First-principles data

According to r²SCAN+rVV10, one Sc atom on free-standing graphene with a four-atom hole (one C and its three neighbours) (remark: not checked against measurements; a trap on the path costs more to leave; leaving the opening costs more) has an out-of-plane migration barrier through the layer from the landing site of 0.10 eV.
At the rev-vdW-DF2 on r²SCAN+rVV10 geometries level, one Au atom on free-standing pristine monolayer 1H-MoS<sub>2</sub>, at 2% biaxial tension (remark: not checked against measurements) shows an out-of-plane migration barrier through the layer from the landing site of 4.63 eV.
At the r²SCAN+rVV10 level, one Au atom on free-standing graphene with a divacancy whose 4 rim atoms each carry one H (remark: not checked against measurements) shows an out-of-plane migration barrier through the layer from the landing site of 2.08 eV.
At the rev-vdW-DF2 on r²SCAN+rVV10 geometries level, one Bi atom on free-standing pristine monolayer 1H-WS2 (remark: not checked against measurements; assumes that the spin changes freely) shows an out-of-plane migration barrier through the layer from the landing site of 8.56 eV.
At the rev-vdW-DF2 on r²SCAN+rVV10 geometries level, K adatom on free-standing h-BN monolayer containing a four-atom nanopore (one N and its three nearest neighbours) with one H attached to each of its 6 rim atoms (remark: not checked against measurements) shows an out-of-plane migration barrier through the layer from the landing site of 1.60 eV.
At the RPBE on r²SCAN+rVV10 geometries level, isolated K atom on substrate-free 1H-WS<sub>2</sub> single layer with two side-by-side through-thickness S divacancies (remark: not checked against measurements) shows an out-of-plane migration barrier through the layer from the landing site of 6.22 eV.
According to RPBE on r²SCAN+rVV10 geometries, one Sb atom on free-standing monolayer 1T-ZrS2 with two S vacancies, one in each face and as close as they can be (remark: not checked against measurements; may not be converged; the empty opening is metastable; leaving the opening costs more) has an out-of-plane migration barrier through the layer from the landing site of 1.61 eV.
At the RPBE on r²SCAN+rVV10 geometries level, one Rh atom on free-standing monolayer 1H-MoS2 with two S vacancies, one in each face and as close as they can be (remark: not checked against measurements) shows an out-of-plane migration barrier through the layer from the landing site of 3.09 eV.
At the r²SCAN+rVV10 level, one scandium atom on a suspended hexagonal BN single layer containing a double vacancy (remark: not checked against measurements; leaving the opening costs more) shows an out-of-plane migration barrier through the layer from the landing site of 0.91 eV.
According to rev-vdW-DF2 on r²SCAN+rVV10 geometries, single Ti atom on suspended single-layer GaS with one V_S in the top face (remark: not checked against measurements; a trap on the path costs more to leave; from below, a trap on the path costs more to leave; leaving the opening costs more) has an energy barrier for penetration through the sheet from above, measured from the landing site of 1.36 eV and a ΔE‡ for upward passage through the sheet, relative to the landing site on the lower face of 0.37 eV.
At the r²SCAN+rVV10 level, one Re atom on free-standing graphene with a six-atom hole (one ring) whose 6 rim atoms are replaced by N (remark: not checked against measurements; the atom falls into the opening, which then holds it; leaving the opening costs more) shows an out-of-plane migration barrier through the layer from the landing site of 0.00 eV.
At the rev-vdW-DF2 on r²SCAN+rVV10 geometries level, Ga/1T-PtS<sub>2</sub> monolayer with one upper-face S monovacancy (one Ga atom, no substrate) (remark: not checked against measurements; a trap on the path costs more to leave; from below, a trap on the path costs more to leave) shows an energy barrier for penetration through the sheet from above, measured from the landing site of 1.61 eV and a ΔE‡ for upward passage through the sheet, relative to the landing site on the lower face of 1.31 eV.
According to RPBE on r²SCAN+rVV10 geometries, one Cs atom on free-standing monolayer 1H-MoS2 with a vacancy of one Mo and all its six S neighbours (remark: not checked against measurements; the empty opening is metastable; assumes that the spin changes freely) has an out-of-plane migration barrier through the layer from the landing site of 1.94 eV.
At the rev-vdW-DF2 on r²SCAN+rVV10 geometries level, Mo/1T-PtS<sub>2</sub> monolayer with one upper-face S monovacancy (one Mo atom, no substrate) (remark: not checked against measurements; a trap on the path costs more to leave; from below, a trap on the path costs more to leave; assumes that the spin changes freely; leaving the opening costs more) shows an energy barrier for penetration through the sheet from above, measured from the landing site of 1.23 eV and a ΔE‡ for upward passage through the sheet, relative to the landing site on the lower face of 0.72 eV.
According to r²SCAN+rVV10, lone vanadium atom on a free-standing one-layer 1T-SnS<sub>2</sub> membrane with two S vacancies, one in each face and as near each other as possible (remark: not checked against measurements; may not be converged; a trap on the path costs more to leave; assumes that the spin changes freely) has an out-of-plane migration barrier through the layer from the landing site of 1.17 eV.
At the HSE06+rVV10 on r²SCAN+rVV10 geometries level, one Sr atom on free-standing graphene with a single C vacancy (remark: not checked against measurements) shows an out-of-plane migration barrier through the layer from the landing site of 7.68 eV.
At the r²SCAN+rVV10 level, Cs adatom on a free-standing h-BN monolayer with a 21.8° 5-7 grain boundary with B-B bonds (remark: not checked against measurements) shows an energy barrier for penetration through the sheet from above, measured from the landing site of 9.72 eV and a ΔE‡ for upward passage through the sheet, relative to the landing site on the lower face of 9.88 eV.
At the RPBE on r²SCAN+rVV10 geometries level, one Al atom on suspended single-layer 1H-WSe<sub>2</sub> with two vertically aligned Se vacancies, one per face (remark: not checked against measurements; assumes that the spin changes freely) shows an out-of-plane migration barrier through the layer from the landing site of 1.99 eV.
At the rev-vdW-DF2 on r²SCAN+rVV10 geometries level, one Ga atom on free-standing pristine monolayer GaSe (remark: not checked against measurements) shows an out-of-plane migration barrier through the layer from the landing site of 1.59 eV.
At the HSE06+rVV10 on r²SCAN+rVV10 geometries level, single K atom on unsupported 1H-phase WSe<sub>2</sub> monolayer with a W vacancy and three of the Se atoms bonded to it also missing, cut from the upper face (remark: not checked against measurements) shows an energy barrier for penetration through the sheet from above, measured from the landing site of 2.44 eV and a ΔE‡ for upward passage through the sheet, relative to the landing site on the lower face of 2.39 eV.
At the RPBE on r²SCAN+rVV10 geometries level, one Pb atom on free-standing monolayer h-BN with a single B vacancy whose 3 rim atoms are replaced by O (remark: not checked against measurements; assumes that the spin changes freely) shows an out-of-plane migration barrier through the layer from the landing site of 5.45 eV.
At the RPBE on rev-vdW-DF2 geometries level, one Sb atom on suspended single-layer 1H-NbS<sub>2</sub> with two vertically aligned S vacancies, one per face (remark: not checked against measurements) shows an out-of-plane migration barrier through the layer from the landing site of 1.49 eV.
According to RPBE on r²SCAN+rVV10 geometries, lone bismuth adatom on suspended monolayer graphene with a subnanometre pore of one missing C6 ring, its 6 rim atoms replaced by oxygen (remark: not checked against measurements; the top is a crossing of two electronic states) has an out-of-plane migration barrier through the layer from the landing site of 1.72 eV.
According to HSE06+rVV10 on r²SCAN+rVV10 geometries, Co on pristine free-standing 1L h-BN (single atom) (remark: not checked against measurements; assumes that the spin changes freely) has an out-of-plane migration barrier through the layer from the landing site of 6.22 eV.